Computed values

CaI2/GaS vdW heterojunction | HSE06 with r²SCAN's spin-orbit shift | calculated band gap of GaS: 3.30 eV | calculated band gap of CaI2: 4.65 eV